DFT results

At the r2SCAN level, a Hf-site vacancy (VHf) in baddeleyite-type hafnium(IV) oxide (ground-state configuration in each charge state) (remark: a doubtful state; not checked against measurements) shows a ΔV$_{rel}$ (q = -4, E$_{F}$ = E$_{V}$) of 10.9 Å3, an Ω$_{rel}$ for q = -4 with E$_{F}$ at the conduction-band minimum of 7.4 Å3, a ∂E^f/∂ε$_{biax}$, (001) plane, tensile ε > 0, q = -4, E$_{F}$ = VBM of -259 meV/% and a strain derivative of the defect formation energy under uniaxial tension along [100], charge state -4, Fermi level at the VBM of -201 meV/%. At the HSE06 level, Co on C's site in C [Fd-3m] (in its lowest form at each charge) shows a ΔV$_{rel}$ (q = +1, E$_{F}$ = E$_{V}$) of 7.2 Å3, an Ω$_{rel}$ for q = +1 with E$_{F}$ at the conduction-band minimum of 8.0 Å3, a ∂E^f/∂ε$_{biax}$, (001) plane, tensile ε > 0, q = +1, E$_{F}$ = VBM of -370 meV/% and a strain derivative of the defect formation energy under uniaxial tension along [110], charge state +1, Fermi level at the VBM of -183 meV/%. According to r2SCAN, a defect pair of substitutional P on the N site and a N-site vacancy (PN–VN) in gallium mononitride (ground-state configuration in each charge state) (remark: not checked against measurements) has a V$_{rel}$ (q = 0) of 11.8 Å3, a dE_f/dε for biaxial strain in the (001) plane, tension positive, q = 0 of -192 meV/%, a lowest slope of formation energy vs. tensile strain among defect orientations, uniaxial stress along [100], charge 0 of -90 meV/% and a strain sensitivity of the defect formation energy under [100] uniaxial tensile stress, signed maximum over orientations (q = 0) of -14 meV/%. At the HSE06 level, a defect pair of antisite Ga on the Zn sublattice and substitutional Li on the Zn site (GaZn–LiZn) in indium gallium zinc oxide [P2/m, monoclinic] (ordered cation sublattice, most stable configuration taken separately for each charge state) (remark: not checked against measurements) shows a ΔV$_{rel}$ (q = +1, E$_{F}$ = E$_{V}$) of -0.5 Å3 and an Ω$_{rel}$ for q = +1 with E$_{F}$ at the conduction-band minimum of 3.2 Å3. According to HSE06, a defect pair of substitutional In and a vacancy (InSi–VSi) in elemental silicon (ground-state configuration in each charge state) has a ΔV$_{rel}$ (q = +1, E$_{F}$ = E$_{V}$) of -11.6 Å3, an Ω$_{rel}$ for q = +1 with E$_{F}$ at the conduction-band minimum of -14.4 Å3, a ∂E^f/∂ε$_{biax}$, (001) plane, tensile ε > 0, q = +1, E$_{F}$ = VBM of 89 meV/%, a strain derivative of the defect formation energy for uniaxial stress along [110] (tensile strain positive), charge state +1, E$_{F}$ at the VBM, minimum over defect orientations of -1 meV/% and a maximum strain derivative of the defect formation energy over orientations, uniaxial tension along [110], charge state +1, Fermi level at the VBM of 84 meV/%. At the r2SCAN level, substitutional Zr on the Si site (ZrSi) in beta-trisilicon tetranitride [P6$_{3}$/m, hexagonal] (ground-state configuration in each charge state) (remark: not checked against measurements) shows a V$_{rel}$ (q = 0) of 12.8 Å3, a dE_f/dε for biaxial strain in the (001) plane, tension positive, q = 0 of -262 meV/%, a lowest slope of formation energy vs. tensile strain among defect orientations, uniaxial stress along [100], charge 0 of -128 meV/% and a strain sensitivity of the defect formation energy under [100] uniaxial tensile stress, signed maximum over orientations (q = 0) of -48 meV/%. According to r2SCAN, interstitial Co in anatase TiO2 [I41/amd] (in the lowest form on its migration path) (remark: a rival form or path lies close; not checked against measurements) has a ΔV$_{rel}$ (q = +3, E$_{F}$ = E$_{V}$) of 10.3 Å3 and an Ω$_{rel}$ for q = +3 with E$_{F}$ at the conduction-band minimum of 8.6 Å3. At the HSE06 level, Hf at an interstitial site (Hf$_{\mathrm{i}}$) in hexagonal lanthanum sesquioxide [P$\bar{3}$m1, trigonal] (minimum-energy geometry along the jump path) (remark: not checked against measurements) shows a ΔV$_{rel}$ (q = +4, E$_{F}$ = E$_{V}$) of 40.4 Å3 and an Ω$_{rel}$ for q = +4 with E$_{F}$ at the conduction-band minimum of 43.7 Å3. According to DD-r2SCAN, Au on In's site in bixbyite In2O3 [Ia-3] (in its lowest form at each charge) (remark: not checked against measurements) has a V$_{rel}$ (q = 0) of 2.5 Å3, a minimum dE_f/dε over defect orientations for biaxial tensile strain in the (001) plane, charge state 0 of -65 meV/%, a maximum dE_f/dε over defect orientations for biaxial tensile strain in the (001) plane, charge state 0 of 2 meV/%, a lowest slope of formation energy vs. tensile strain among defect orientations, uniaxial stress along [110], charge 0 of -65 meV/% and a strain sensitivity of the defect formation energy under [110] uniaxial tensile stress, signed maximum over orientations (q = 0) of 66 meV/%. At the DD-r2SCAN level, a defect pair of substitutional F on the O site and H at an interstitial site (F$_{\mathrm{O}}$–H$_{\mathrm{i}}$) in α-aluminum(III) oxide [R$\bar{3}$c, rhombohedral] (ground-state configuration in each charge state) (remark: not checked against measurements) shows a V$_{rel}$ (q = 0) of 5.3 Å3, a dE_f/dε for biaxial strain in the (001) plane, tension positive, q = 0 of -181 meV/%, a lowest slope of formation energy vs. tensile strain among defect orientations, uniaxial stress along [100], charge 0 of -109 meV/% and a strain sensitivity of the defect formation energy under [100] uniaxial tensile stress, signed maximum over orientations (q = 0) of -21 meV/%. At the r2SCAN level, interstitial La in 3C-SiC [F-43m] (in the lowest form on its migration path) (remark: not checked against measurements) shows a ΔV$_{rel}$ (q = +3, E$_{F}$ = E$_{V}$) of 26.0 Å3 and an Ω$_{rel}$ for q = +3 with E$_{F}$ at the conduction-band minimum of 24.6 Å3. At the r2SCAN level, substitutional Mn on the Zr site (MnZr) in monoclinic zirconium(IV) oxide [P2$_{1}$/c, monoclinic] (ground-state configuration in each charge state) (remark: not checked against measurements) shows a ΔV$_{rel}$ (q = -2, E$_{F}$ = E$_{V}$) of 4.2 Å3 and an Ω$_{rel}$ for q = -2 with E$_{F}$ at the conduction-band minimum of 4.0 Å3. At the HSE06 level, a defect pair of substitutional P on the Ge site and O at an interstitial site (P$_{\mathrm{Ge}}$–O$_{\mathrm{i}}$) in zinc blende Si$_{0.5}$Ge$_{0.5}$ [F$\bar{4}$3m, cubic] (atomically ordered alloy, global-minimum geometry for each charge state q) (remark: not checked against measurements) shows a ΔV$_{rel}$ (q = +1, E$_{F}$ = E$_{V}$) of 7.0 Å3, an Ω$_{rel}$ for q = +1 with E$_{F}$ at the conduction-band minimum of 4.3 Å3, a minimum dE_f/dε over defect orientations for biaxial tensile strain in the (001) plane, q = +1, E$_{F}$ at the VBM of -56 meV/%, a maximum dE_f/dε over defect orientations for biaxial tensile strain in the (001) plane, q = +1, E$_{F}$ at the VBM of -45 meV/%, a strain derivative of the defect formation energy for uniaxial stress along [110] (tensile strain positive), charge state +1, E$_{F}$ at the VBM, minimum over defect orientations of -74 meV/% and a maximum strain derivative of the defect formation energy over orientations, uniaxial tension along [110], charge state +1, Fermi level at the VBM of 22 meV/%. According to r2SCAN, a defect pair of substitutional C on the N site and substitutional Si on the Al site (CN–SiAl) in aluminium nitride (ground-state configuration in each charge state) (remark: not checked against measurements) has a ΔV$_{rel}$ (q = +1, E$_{F}$ = E$_{V}$) of 0.6 Å3, an Ω$_{rel}$ for q = +1 with E$_{F}$ at the conduction-band minimum of 7.3 Å3, a ∂E^f/∂ε$_{biax}$, (001) plane, tensile ε > 0, q = +1, E$_{F}$ = VBM of 38 meV/%, a strain derivative of the defect formation energy for uniaxial stress along [100] (tensile strain positive), charge state +1, E$_{F}$ at the VBM, minimum over defect orientations of 12 meV/% and a maximum strain derivative of the defect formation energy over orientations, uniaxial tension along [100], charge state +1, Fermi level at the VBM of 17 meV/%. According to PBEsol, B at an interstitial site (B$_{\mathrm{i}}$) in germanium (minimum-energy geometry along the jump path) (remark: a rival form or path lies close; the same calculation in r2SCAN missed its lab check) has a ΔV$_{rel}$ (q = +1, E$_{F}$ = E$_{V}$) of 17.9 Å3 and an Ω$_{rel}$ for q = +1 with E$_{F}$ at the conduction-band minimum of 25.0 Å3. At the RPBE level, Cu on Sc's site in L12 Al3Sc [Pm-3m] (remark: not checked against measurements) shows a relaxation volume of -3.3 Å3, a (dE_f/dε_∥)_min over orientations, (001) biaxial strain, tension positive of 22 meV/%, a maximum dE_f/dε over defect orientations for biaxial tensile strain in the (001) plane of 37 meV/%, a strain sensitivity of the defect formation energy under [100] uniaxial tensile stress, signed minimum over orientations of 3 meV/% and a highest slope of formation energy vs. tensile strain among defect orientations, uniaxial stress along [100] of 15 meV/%. According to r2SCAN, substitutional Te (TeRu) in elemental ruthenium [P6$_{3}$/mmc, hexagonal] has a ΔV$_{rel}$, 216-site supercell of 6.6 Å3, a minimum interatomic distance between the defect atom and Ru of 2.71 angstrom and a Bader charge of the Te defect atom of 0.16 e. At the RPBE level, substitutional Au on the Al site (AuAl) in CsCl-type nickel monoaluminide (remark: not checked against measurements) shows a relaxation volume of 5.2 Å3, a formation energy sensitivity to equibiaxial tensile strain in the (001) plane, ∂E$_{form}$/∂ε of -33 meV/% and a strain derivative of the defect formation energy under uniaxial tension along [100] of -10 meV/%. According to r2SCAN, interstitial Al in Nb3Al [Pm-3n] (remark: the lattice has imaginary phonons in one or more functionals; a host atom left its site as it relaxed; may depend on the cell's size) has a ΔV$_{rel}$, 216-site supercell of 20.8 Å3, a minimum interatomic distance between the defect atom and Nb of 2.48 angstrom and a Bader charge of the Al defect atom of -0.23 e. At the r2SCAN level, a defect pair of substitutional Ge and a vacancy (GeNb–VNb) in columbium (minimum-energy geometry along the jump path) (remark: the same calculation in PBEsol missed its lab check) shows a relaxation volume of -11.8 Å3. At the RPBE level, substitutional Mg (MgCo) in hcp cobalt metal [P6$_{3}$/mmc, hexagonal] (remark: this method missed its lab check) shows a relaxation volume of 5.2 Å3, a formation energy sensitivity to equibiaxial tensile strain in the (001) plane, ∂E$_{form}$/∂ε of -80 meV/% and a strain derivative of the defect formation energy under uniaxial tension along [100] of -23 meV/%. According to r2SCAN, substitutional Pb (PbIr) in iridium [Fm$\bar{3}$m, cubic] has a ΔV$_{rel}$, 216-site supercell of 7.8 Å3, a minimum interatomic distance between the defect atom and Ir of 2.79 angstrom and a Bader charge of the Pb defect atom of 0.83 e. According to r2SCAN, substitutional Mn on the Ga site (MnGa) in gallium monophosphide (ground-state configuration in each charge state) (remark: not checked against measurements) has a V$_{rel}$ (q = 0) of 1.1 Å3, a minimum dE_f/dε over defect orientations for biaxial tensile strain in the (001) plane, charge state 0 of -73 meV/%, a maximum dE_f/dε over defect orientations for biaxial tensile strain in the (001) plane, charge state 0 of 26 meV/%, a lowest slope of formation energy vs. tensile strain among defect orientations, uniaxial stress along [110], charge 0 of -36 meV/% and a strain sensitivity of the defect formation energy under [110] uniaxial tensile stress, signed maximum over orientations (q = 0) of 13 meV/%. According to r2SCAN, the W vacancy at the (110) stacking fault in tungsten silicide [I4/mmm, tetragonal] (fault vector 1/4[1$\bar{1}$1]) has a relaxation volume far from the fault of -2.9 Å3. At the PBEsol level, Ge on Ti's site in α-Ti [P63/mmc] (remark: this method missed its lab check) shows a relaxation volume of -4.5 Å3, a formation energy sensitivity to equibiaxial tensile strain in the (001) plane, ∂E$_{form}$/∂ε of 46 meV/% and a strain derivative of the defect formation energy under uniaxial tension along [100] of 13 meV/%. According to r2SCAN, Ta vacancy in Ta2Si [I4/mcm] has a ΔV$_{rel}$, 96-site supercell of -4.5 Å3. According to PBEsol, substitutional Au on the Ti site (AuTi) in titanium(III) nitride (remark: not checked against measurements) has a relaxation volume of 7.6 Å3, a (dE_f/dε_∥)_min over orientations, (001) biaxial strain, tension positive of -232 meV/%, a maximum dE_f/dε over defect orientations for biaxial tensile strain in the (001) plane of -219 meV/%, a strain sensitivity of the defect formation energy under [100] uniaxial tensile stress, signed minimum over orientations of -102 meV/% and a highest slope of formation energy vs. tensile strain among defect orientations, uniaxial stress along [100] of -91 meV/%. At the PBEsol level, Ta at an interstitial site (Ta$_{\mathrm{i}}$) in ordered Hf$_{0.5}$Zr$_{0.5}$O$_{2}$ [Pc, monoclinic] (ordered phase of the alloy, lowest-energy point on the hopping path) (remark: a rival form or path lies close; not checked against measurements) shows a ΔV$_{rel}$ (q = +2, E$_{F}$ = E$_{V}$) of 17.7 Å3 and an Ω$_{rel}$ for q = +2 with E$_{F}$ at the conduction-band minimum of 22.2 Å3. According to HSE06, substitutional Ti on the Ga site (TiGa) in gallium monoarsenide (ground-state configuration in each charge state) has a ΔV$_{rel}$ (q = -1, E$_{F}$ = E$_{V}$) of 8.1 Å3, an Ω$_{rel}$ for q = -1 with E$_{F}$ at the conduction-band minimum of -10.7 Å3, a ∂E^f/∂ε$_{biax}$, (001) plane, tensile ε > 0, q = -1, E$_{F}$ = VBM of -42 meV/% and a strain derivative of the defect formation energy under uniaxial tension along [110], charge state -1, Fermi level at the VBM of -20 meV/%. At the r2SCAN level, O at an interstitial site (O$_{\mathrm{i}}$) in Al$_{2}$Lu intermetallic [Fd$\bar{3}$m, cubic] shows a ΔV$_{rel}$, 192-site supercell of 7.8 Å3, a minimum interatomic distance between the defect atom and Al of 1.84 angstrom and a Bader charge of the O defect atom of -1.73 e. According to HSE06, As on Si's site next to a vacancy of O in alpha-quartz SiO2 [P3221] (in its lowest form at each charge) (remark: not checked against measurements) has a ΔV$_{rel}$ (q = -1, E$_{F}$ = E$_{V}$) of 5.1 Å3, an Ω$_{rel}$ for q = -1 with E$_{F}$ at the conduction-band minimum of -11.7 Å3, a ∂E^f/∂ε$_{biax}$, (001) plane, tensile ε > 0, q = -1, E$_{F}$ = VBM of -15 meV/%, a strain derivative of the defect formation energy for uniaxial stress along [100] (tensile strain positive), charge state -1, E$_{F}$ at the VBM, minimum over defect orientations of -41 meV/% and a maximum strain derivative of the defect formation energy over orientations, uniaxial tension along [100], charge state -1, Fermi level at the VBM of 25 meV/%. At the r2SCAN level, substitutional W on the Ta site (WTa) in theta-tantalum(III) nitride (remark: a doubtful electronic state; not checked against measurements) shows a relaxation volume of -1.6 Å3, a formation energy sensitivity to equibiaxial tensile strain in the (001) plane, ∂E$_{form}$/∂ε of 59 meV/% and a strain derivative of the defect formation energy under uniaxial tension along [100] of 21 meV/%.